DFT results

Compound & Space group & Case & Method & Remark & Result \\
\hline
IrV$_9$ & C2/m, #12 & - & DFT-HSE06 & - & N(E) within ~0.2 eV of E$_F$ 0.854 states/eV per atom \\
(111)-oriented In$_2$NY$_6$ surface & Fm-3m, #225 & film thickness 11.1 Å & DFT-HSE06 & - & N(E) within ~0.2 eV of E$_F$ 0.841 states/eV per atom \\
(100)-oriented MoNi$_8$ surface & I4/mmm, #139 & film thickness 7.4 Å & AM05 & - & N(E) within ~0.2 eV of E$_F$ 1.471 states/eV per atom; DOS spin polarization near E$_F$ -51.25 %; largest atomic spin magnetic moment 0.549 Bohr magnetons \\
(100)-oriented Cu$_2$LaP$_2$ surface & I4/mmm, #139 & film thickness 11.6 Å & EV93 & - & N(E) within ~0.2 eV of E$_F$ 0.291 states/eV per atom \\
(101)-oriented Ag$_4$Ca$_5$Pd surface & P4/mmm, #123 & film thickness 10.6 Å & HISS & - & N(E) within ~0.2 eV of E$_F$ 0.426 states/eV per atom \\
AlCMo$_2$ & R3m, #160 & - & HISS & - & N(E) within ~0.2 eV of E$_F$ 0.365 states/eV per atom; mean Fermi speed 6.140 10⁵ m/s \\
CoSSe & P3m1, #156 & nanosheet, 1-layer-thick film & DFT-HSE06 & - & N(E) within ~0.2 eV of E$_F$ 0.324 states/eV per atom \\
AuGeLa$_2$ & Fm-3m, #225 & - & DFT-HSE06 & - & N(E) within ~0.2 eV of E$_F$ 0.996 states/eV per atom; mean Fermi speed 2.688 10⁵ m/s \\
HfZr3N4 & P4/mmm & (110) surface, 4.5 Å film & DFT-HSE06 & doubtful & N(E) within ~0.2 eV of E$_F$ 0.322 states/eV per atom \\
(110)-oriented CNTa$_2$ surface & Cmc2$_1$, #36 & film thickness 4.1 Å & mBEEF & - & N(E) within ~0.2 eV of E$_F$ 0.656 states/eV per atom \\
(100)-oriented Co$_3$Ni surface & Pmmn, #59 & film thickness 4.0 Å & DFT-r2SCAN & - & N(E) within ~0.2 eV of E$_F$ 0.728 states/eV per atom; DOS spin polarization near E$_F$ -66.88 %; largest atomic spin magnetic moment 1.938 Bohr magnetons \\
(001)-oriented BaGe$_2$In$_4$ surface & P4$_2$/mnm, #136 & film thickness 11.2 Å & SOGGA & - & N(E) within ~0.2 eV of E$_F$ 0.488 states/eV per atom \\